When the (11-20) surface of FePd3 (R-3m) (4.1 Å film) is calculated with DFT (r2SCAN), the work function is 4.48 eV.
When the (110) Ni$_{4}$Ru surface (I4/m) (t$_{film}$ = 11.9 Å) is calculated with DFT (LDA), the work function is 4.61 eV.
We ran WC on the (10$\bar{1}$0) AlAuNiZr surface (P$\bar{3}$m1) (t$_{film}$ = 7.4 Å) and found that its work function is 3.76 eV.
We ran vdW-DF3-opt2 on a (100)-oriented film of BaGe$_{2}$Mg$_{2}$ (thickness ≈ 9 Å) and found that its work function is 3.37 eV.
When the (110) AgCuInSc surface (F$\bar{4}$3m) (t$_{film}$ = 9.2 Å) is calculated with DFT (r2SCAN), the work function is 4.14 eV.
When a (100)-oriented film of NbNi$_{2}$Pt$_{6}$ (thickness t ≈ 11 Å (ordered-cell indices), Au substitution at the outermost Pt sites) is calculated with optB88-vdW, the work function is 4.75 eV.
We ran hybrid DFT (HSE06) on the (111) surface of Sc6In2N (Fm-3m) (10.3 Å film) and found that its work function is 3.94 eV.
We ran BEEF-vdW on the (10$\bar{1}$1) CoCu$_{6}$ surface (R$\bar{3}$m) (t$_{film}$ = 10.8 Å) and found that its work function is 4.73 eV.
When the (11-20) surface of Fe2Co (P-6m2) (6.1 Å film) is calculated with HSEsol (remark: doubtful), the work function is 4.00 eV.
When the (11$\bar{2}$0) AlPt$_{2}$Y surface (R$\bar{3}$m) (t$_{film}$ = 8.7 Å) is calculated with rev-vdW-DF2, the work function is 4.49 eV.
When the (100) Nb$_{2}$Si$_{2}$W surface (P4/mbm) (t$_{film}$ = 9.8 Å) is calculated with DFT (PBEsol), the work function is 4.44 eV.
We ran HSE12s on the (111) GaRh$_{3}$ surface (Pm$\bar{3}$m) (t$_{film}$ = 8.8 Å) and found that its work function is 4.94 eV.
When the (001) CaIn$_{2}$Pd surface (Cmcm) (t$_{film}$ = 7.7 Å) is calculated with DFT (PBEsol), the work function is 3.88 eV.
We ran HISS on the (111) Al$_{2}$OY$_{6}$ surface (Fm$\bar{3}$m) (t$_{film}$ = 10.9 Å) and found that its work function is 3.60 eV.
We ran WC on the (110) Mo$_{3}$W$_{5}$ surface (P4/mmm) (t$_{film}$ = 8.9 Å) and found that its work function is 4.48 eV.
We ran DFT (PBEsol) on the (010) Mg$_{2}$Pd$_{3}$Pt surface (Cmmm) (t$_{film}$ = 6.1 Å) and found that its work function is 4.51 eV.
We ran DFT (r2SCAN) on a (100)-oriented film of Fe$_{4}$Ge$_{2}$Y (thickness ~7 Å, Pb replacing the outermost Ge atoms) (remark: doubtful) and found that its work function is 4.38 eV.
We ran vdW-DF-C09 on the (010) BaPtZn$_{3}$ surface (Cmc2$_{1}$) (t$_{film}$ = 18.0 Å) (remark: doubtful: the cells may differ in a second way, such as a distortion that only some of them made, so their differences needn't come from the stated change) and found that its work function is 1.66 eV.
When a freestanding sheet of Bi2Te3-type indium sesquitelluride (2-layer-thick film) is calculated with rev-vdW-DF2, the work function is 5.42 eV.
When the (110) AuGa$_{2}$Sc$_{3}$ surface (P4/mmm) (t$_{film}$ = 7.2 Å) is calculated with DFT (PBEsol), the work function is 3.99 eV.
When the (110) Pd$_{3}$Pt$_{5}$ surface (P4/mmm) (t$_{film}$ = 3.9 Å) is calculated with hybrid DFT (HSE06), the work function is 5.58 eV.
We ran DFT (LDA) on the (010) Ba$_{5}$Ca surface (Amm2) (t$_{film}$ = 8.5 Å) (remark: doubtful) and found that its work function is 1.05 eV.
We ran DFT (r2SCAN) on a (001)-oriented film of AgMg$_{6}$Pt$_{5}$ (thickness ≈ 14 Å, indexed as {101} in the underlying tetragonal cell, Cd substituted for the outermost Mg) and found that its work function is 4.49 eV.
We ran DFT (PBEsol) on the (10$\bar{1}$0) B$_{6}$CrV$_{2}$ surface (P6/mmm) (t$_{film}$ = 8.9 Å) and found that its work function is 5.33 eV.